{"compound": "tetragonal CuAl2", "space_group": "#140", "system": "S at a vacancy of Al near Al on Cu's site", "method": "DFT (r2SCAN)", "remark": "not checked against measurements", "formation energy relative to the S_Cu substitution [eV]": -0.62}